DFT results

| Formula | Symmetry | Theory | Calculated energy band gap [eV] |
|---|---|---|---|
| Tl3OCl | No. 148 | HSE06 | 1.7 |